Calculated properties

formula, symmetry, system, functional, remark, result
orthorhombic Cu₂SnO₃, "Imm2, #44", -, PET-MAD-S 1.6 (machine-learned potential), -, lowest zone-center optical phonon frequency (negative if imaginary) -37.48 cm-1
tetragonal Ti₂AlCu, "P4/mmm, #123", -, N12, -, ΔHf -0.2 eV atom⁻¹
rhombohedral Sc₃Ga₂N₅, "R-3m, #166", fixed Sc₃In₂N₅ cell, optB88-vdW, -, calculated direct band gap 1.638 eV
RbSbF6, R-3, -, BLYP, doubtful: it relaxed to a cell whose proportions differ from the given one's by over 8%, ΔHf -2.5 eV atom⁻¹
monoclinic BiSbSe₂Te, "P2₁/m, #11", pressure: 1 GPa, HSE06+D3(BJ), -, lowest zone-center optical phonon frequency (negative if imaginary) 42.60 cm-1
LaZnIn2, P4/mmm, -, PBEsol, -, lowest zone-center optical phonon frequency (negative if imaginary) 50.03 cm-1
tetragonal NbTi₅C₃N₃, "P4mm, #99", -, HSE06, -, cell volume per atom 10 Å³/atom
LuCuO2, P63/mmc, -, AM05, -, cell volume per atom 14 Å³/atom
orthorhombic Sn₃Si₆C, "Imm2, #44", "+3% equibiaxial strain in (001), other strain components zero", PBEsol, without LO-TO splitting, ω_max(Γ) 442 cm-1
In2GaP2Sb, P1, -, CAM-B3LYP, -, calculated band gap 3.1 eV
orthorhombic In₂Ga₃P₂As₃, "Imm2, #44", "+2% equibiaxial strain in (001), other strain components zero", PET-MAD-S 1.6 (machine-learned potential), -, lowest zone-center optical phonon frequency (negative if imaginary) 52.12 cm-1
CuAl3Sb2Te2, P-4m2, -, PET-OMAD-S (machine-learned potential), -, arithmetic mean of the Voigt and Reuss shear moduli 26.59 GPa; Hill-averaged Young's modulus 68.45 GPa; elastic stiffness constant C11 96.10 GPa; elastic stiffness constant C12 24.53 GPa; elastic stiffness constant C13 41.79 GPa; elastic stiffness constant C33 73.97 GPa
monoclinic MgSeF, "C2/m, #12", -, PBE0-1/3, -, cell volume per atom 19 Å³/atom
trigonal CdZn₂O₃, "P31m, #157", -, SOGGA, -, cell volume per atom 13 Å³/atom
MoRuAl, I4mm, -, PBEsol, -, elastic stiffness constant C13 188.9 GPa; elastic stiffness constant C33 293.3 GPa; elastic stiffness constant C44 164.3 GPa; directionally averaged bare plasma frequency 4.611 eV; intraband plasma frequency ωp (E ∥ ab) 4.724 eV; intraband plasma energy for polarisation parallel to the c axis 4.376 eV
chalcopyrite-type zinc tin antimonide, -, (110) in-plane biaxial strain of -0.75%, GAM, without LO-TO splitting, ω_max(Γ) 170 cm-1